DFT results

Task: estimate the r²SCAN result for the 193Ir Mössbauer spectrum of VIr3 (Pmmn).
Answer: average isomer shift relative to Ir metal 0.69 mm/s

Q: What does r²SCAN give for ScPt6Zn5 (Cmmm)?
A: The absorption cross section per unit volume of a small sphere in water from 400 to 700 nm is 16 μm²/μm³ and the absorption cross section per unit volume of a small sphere in water from 700 to 1350 nm is 5.4 μm²/μm³.

Q: What does r²SCAN+rVV10 shifted to the HSE06 gap give for ThSe2 (Pnma)?
A: The theoretical absorption threshold measured from the band-gap energy is 0.90 eV, the direct absorption edge (α = 10 μm⁻¹) is 2.76 eV, the direct absorption coefficient at 589 nm is 0.82 per μm and the ideal solar cell efficiency for a 0.5 μm thick absorber with direct absorption only is 14.4 %.

Task: estimate the r²SCAN with spin–orbit coupling result for LiSb3O4I2 (Amm2).
Answer: r2SCAN band gap with spin-orbit coupling 1.49 eV

Task: estimate the r²SCAN result for Mn2Ge (I4/mmm).
Answer: total magnetic moment per atom 0.92 μB per atom

Q: What does r²SCAN give for Ca3Ce2ZrN6 (C2/m)?
A: The electron effective mass at 4° from the normal to the ab plane is 3.3 m0, the electron effective mass along b is 9.0 m0 and the effective mass of electrons at an angle of 4° to the crystallographic a axis is 9.1 m0.

Task: estimate the r²SCAN result for LaMgAg (P-62m).
Answer: Fermi-level density of states 1.04 per eV per atom

Task: estimate the r²SCAN+rVV10 result for C12H10CuN2O8 (P-1).
Answer: effective hole mass along a direction 4° from the a axis 2.2 m0 and hole effective mass m_h* at 4° from the b* axis 22 m0

Task: estimate the r²SCAN+rVV10 result for KIn2UBr8 (P2/m).
Answer: theoretical VBM–CBM gap 0.10 eV

Q: What does r²SCAN give for Mg3V2O8 (Cmce)?
A: The Pugh ratio (K/G) is 1.71, the longitudinal acoustic velocity is 7.82 km/s, the transverse acoustic velocity is 4.48 km/s, the mean acoustic wave velocity is 4.98 km/s, the Debye temperature θ_D is 667 K and the theoretical minimum κ_L is 1.9 W/(m K).

Task: estimate the HSE result for Mn4GeSe8 (F-43m).
Answer: theoretical VBM–CBM gap 0.00 eV

Task: estimate the r²SCAN shifted to the HSE06 gap result for Na2PdNpO6 (R-3).
Answer: RI at 589 nm (polarization ⊥ c) 2.86 and index of refraction along c at a wavelength of 589 nm 2.79